Computed values

When Sb₄Te₂S [R3̄m] is calculated with PET-OMat-S+D3(BJ) (machine-learned potential) (remark: doubtful: it relaxed to a cell whose proportions differ from the given one's by over 8%), the formation enthalpy is -0.13 eV per atom. When Ga₇As₆Sb [R3m] is calculated with hybrid DFT (HSE06), the computed E_gap is 0.44 eV. We ran hybrid DFT (HSE06) on GaAlSc₅N₇ [R3m] and found that its computed E_gap is 1.22 eV. When HgPb₃S₄ [Pmm2] is calculated with DFT (r2SCAN), the formation enthalpy is -0.50 eV per atom. We ran SCAN+rVV10 on ZnPb₅Se₆ [C2/m] (uniaxial strain ∥ [001]: +2%) and found that its computed E_gap is 0.76 eV. When AlNiRu₂ [Fm3̄m] (+1% (001) biaxial strain, out-of-plane dimension fixed) is calculated with DFT (r2SCAN), the mean nearest-neighbour (NN) spacing is 2.564 Å, the minimum distance from Ni to its nearest neighbors is 2.564 Å and the longest Ni bond length in the first coordination shell is 2.564 Å. When TiPt3 [Pmmn] is calculated with DFT (r2SCAN), the formation enthalpy is -0.88 eV per atom. When ordered Ba₀.₂₅Ca₀.₇₅O [Cmmm] is calculated with r²SCAN-L, the average volume per atom is 15.6 Å^3/atom. When NbBaB₄ [P6/mmm] is calculated with DFT (r2SCAN), the average volume per atom is 11.9 Å^3/atom. When GeSnSTe [P4/mmm] is calculated with PET-MAD-S 1.6 (machine-learned potential), the softest optical mode frequency at q = 0 (negative if unstable) is -172.5 cm-1. We ran DFT (r2SCAN) on PdRb₂H₆ [Fm3̄m] and found that its isotropic shear modulus μ (Hill approximation) is 7.49 GPa, its polycrystalline Young's modulus (Hill) is 19.30 GPa, its single-crystal elastic constant C11 is 24.86 GPa, its single-crystal elastic constant C12 is 10.48 GPa and its single-crystal elastic constant C44 is 7.69 GPa. When Sb2RuFeO6 [P4/mmm] is calculated with DFT (r2SCAN), the total magnetic moment per atom is 0.63 μ_B/atom. We ran DFT-PBEsol on ordered AlP₀.₂₅As₀.₂₅Sb₀.₅ [I4̄2m] and found that its average volume per atom is 25.2 Å^3/atom. We ran EAM (force field) on Co2AgPd [P21/m] (remark: without LO-TO splitting) and found that its highest optical phonon frequency at Γ is 269 cm-1. We ran DFT-PBEsol on BiCu₂NdO₂Se₂ [P4mm] and found that its total magnetic moment per atom is 0.38 μ_B/atom. We ran hybrid DFT (HSE06) on ordered Mg₀.₅Cd₀.₂₅Zn₀.₂₅S [P3m1] ((0001) biaxial strain, ε = -1.2%) and found that its cell length a is 3.953 Å, its c-axis lattice parameter is 26.38 Å, its density is 3.299 g/cm³, its mean nearest-neighbour (NN) spacing is 2.417 Å, its minimum distance from Zn to its nearest neighbors is 2.343 Å and its longest Zn bond length in the first coordination shell is 2.401 Å. When NiCoFeMn [I4̄m2] (external pressure of 12 GPa) is calculated with DFT (LDA) (remark: doubtful), the MAE (positive for easy axis) is 0.027 meV/atom, the magnetocrystalline anisotropy constant K (K > 0 for an easy axis) is 0.453 MJ/m³ and the orbital moment m_orb of the most strongly magnetic element is 0.034 Bohr magnetons. When lead telluride (PbTe) [F4̄3m] (constrained to the HgTe lattice) is calculated with DFT-PBEsol, the computed E_gap is 0.00 eV. In the lab, unstrained PbTe (rock-salt, Fm-3m) shows a band gap of 0.3 eV. We ran HSE06+D3(BJ) on C₄Se₆ [P2₁/c] (external pressure of 4 GPa) and found that its computed minimum direct energy gap is 1.604 eV. When ZrK₃NaSe₂S₂ [Cmm2] is calculated with r²SCAN0+SOC, the computed minimum direct energy gap is 4.338 eV and the median optical transition energy is 7.494 eV. When Co₃RuGeSi₃ [R3] is calculated with DFT (LDA) (remark: doubtful: the smearing may have much effect on the result), the total magnetic moment per atom is 0.00 μ_B/atom. We ran DFT (r2SCAN) on CuRh₂Zr₃ [P4/mmm] and found that its density of states within about 0.2 eV of the Fermi energy is 0.739 states/eV per atom. We ran optB88-vdW on LiAlTiSe4 [I-4] and found that its computed E_gap is 1.39 eV. We ran DFT (r2SCAN) on Ca₄Sb₂S [I4̄2d] ((001) biaxial strain, ε = +0.5%) and found that its E_strain is 0.397 meV/atom and its mean biaxial stress (tension positive) is 0.498 GPa.